Computed values

Task: estimate the RPBE result for Cu/Ru(2 ML)/Cu(111) with the overlayer pseudomorphic, single adatom (remark: the same calculation in r2SCAN+rVV10 missed its lab check on metal adatoms; the adatom is partly embedded, or the surface buckles under it; probably depends on the cell's size; the added element's arrangement is assumed).
Answer: E$_{b}$ of the adatom relative to the free atom (negative = bound) -3.287 eV

Task: estimate the r2SCAN+rVV10 result for Ir/W(100) (single adatom) (remark: this method missed its lab check on metal adatoms; the program warned about an electronic state; the slab's magnetism may be an artefact).
Answer: E$_{b}$ of the adatom relative to the free atom (negative = bound) -8.213 eV

Task: estimate the RPBE result for an isolated Ir adatom on Ru(0001) under 1.5% biaxial tensile strain (remark: the same calculation in r2SCAN+rVV10 missed its lab check on metal adatoms).
Answer: E$_{b}$ of the adatom relative to the free atom (negative = bound) -5.586 eV

Q: What does RPBE give for an isolated Mo adatom on Mo(110) with 0.25 ML of Pb substituted into the surface layer (remark: the same calculation in r2SCAN+rVV10 missed its lab check on metal adatoms; the adatom is metastable, as it's lower once it enters or rearranges the surface; the added element's arrangement is assumed)?
A: The E$_{b}$ of the adatom relative to the free atom (negative = bound) is -3.952 eV.

Task: estimate the r2SCAN+rVV10 result for Au/TiN(111) (single adatom, 1 ML NH adsorbed at next-layer N sites) (remark: this method missed its lab check on metal adatoms; an idealized termination).
Answer: E$_{b}$ of the adatom relative to the free atom (negative = bound) -1.711 eV

Q: What does r2SCAN+rVV10 give for a single Ir adatom on Ir(111) with Pt in a quarter of its top layer (remark: this method missed its lab check on metal adatoms; the added element's arrangement is assumed)?
A: The E$_{b}$ of the adatom relative to the free atom (negative = bound) is -5.565 eV.

Task: estimate the RPBE result for a single Co adatom on the Ta(110) surface whose outermost layer is one-quarter In (remark: the same calculation in r2SCAN+rVV10 missed its lab check on metal adatoms; functionals disagree on its spin; the added element's arrangement is assumed).
Answer: E$_{b}$ of the adatom relative to the free atom (negative = bound) -4.073 eV

Task: estimate the RPBE result for a single Mo adatom on the Co(0001) surface whose outermost layer is one-quarter In (remark: the same calculation in r2SCAN+rVV10 missed its lab check on metal adatoms; the adatom is metastable, as it's lower once it enters or rearranges the surface; the added element's arrangement is assumed).
Answer: E$_{b}$ of the adatom relative to the free atom (negative = bound) -3.372 eV